{"compound": "Ga4InP4As", "space_group": "R3m", "system": "neutral As on the Ga site (site 4 of 4), vs. pure elements, 30 atoms/cell", "method": "r2SCAN+D4", "formation enthalpy [eV]": 2.65}
{"compound": "TlYGeBr6", "space_group": "P312", "system": "neutral native Tl interstitial, vs. pure elements, 27 atoms/cell", "method": "r2SCAN", "formation enthalpy [eV]": 1.50}
{"compound": "LaSnSe", "space_group": "P4/nmm", "system": "neutral Se-on-Sn antisite, 24-atom cell, from the pure elements", "method": "HSE06", "remark": "doubtful: it includes the strain energy of another functional's geometry", "formation enthalpy [eV]": -1.05}
{"compound": "Cs4CaF5", "space_group": "I4/m", "system": "neutral Cs vacancy, 30-atom cell, from the pure elements", "method": "r2SCAN+SOC", "remark": "doubtful: it includes the strain energy of another functional's geometry", "formation enthalpy [eV]": 0.39}
{"compound": "SiS", "system": "neutral S-on-Si antisite in a sheet, 48-atom cell, Si-rich", "method": "SOGGA", "remark": "doubtful: it includes the strain energy of another functional's geometry", "formation enthalpy [eV]": 3.30}
{"compound": "Ti3Ru2", "space_group": "P4/mmm", "system": "neutral Ti-on-Ru antisite (site 2 of 2), 40-atom cell, Ru-rich", "method": "HSE06", "remark": "doubtful: it includes the strain energy of another functional's geometry", "formation enthalpy [eV]": 4.00}
{"compound": "BeGaAlSe4", "space_group": "I-4", "system": "neutral Be vacancy, 56-atom cell, from the pure elements", "method": "SevenNet-l3i5 (machine-learned potential)", "formation enthalpy [eV]": 2.49}
{"compound": "In2BPAs2", "space_group": "Imm2", "system": "neutral As on the P site, vs. pure elements, 30 atoms/cell", "method": "r2SCAN+SOC", "remark": "doubtful: it includes the strain energy of another functional's geometry", "formation enthalpy [eV]": -0.01}
{"compound": "SnZn3CdO6", "space_group": "R3m", "system": "neutral O monovacancy (next to 1 Zn), vs. pure elements, 33 atoms/cell", "method": "r2SCAN", "formation enthalpy [eV]": 3.06}
{"compound": "rock-salt InAs", "space_group": "Fm-3m", "system": "neutral Au interstitial, 32-atom cell, As-rich", "method": "PBEsol", "formation enthalpy [eV]": 0.16}
{"compound": "PtZr2Ge2", "space_group": "P4/mbm", "system": "neutral Pt monovacancy, vs. pure elements, 30 atoms/cell", "method": "PBEsol", "formation enthalpy [eV]": 2.54}
{"compound": "BeRbCl3", "space_group": "C2/m", "system": "neutral H interstitial defect, vs. pure elements, 30 atoms/cell", "method": "PET-OMat-S (machine-learned potential)", "formation enthalpy [eV]": 2.43}
{"compound": "MoNb4CN4", "space_group": "P3m1", "system": "neutral N on the C site, vs. pure elements, 40 atoms/cell", "method": "r2SCAN", "formation enthalpy [eV]": -1.09}
{"compound": "Cd3STe2", "space_group": "P3m1", "system": "neutral S monovacancy (site 1 of 2), vs. pure elements, 48 atoms/cell", "method": "LDA", "formation enthalpy [eV]": 2.60}
{"compound": "LiCO2", "space_group": "P2_1/c", "system": "neutral O monovacancy (site 1 of 2), vs. pure elements, 32 atoms/cell", "method": "PBEsol", "formation enthalpy [eV]": 5.40}
{"compound": "Al4GaAg3La2", "space_group": "P-4m2", "system": "neutral Al monovacancy (site 3 of 3), vs. pure elements, 30 atoms/cell", "method": "SCAN+rVV10", "remark": "doubtful: it includes the strain energy of another functional's geometry", "formation enthalpy [eV]": 1.85}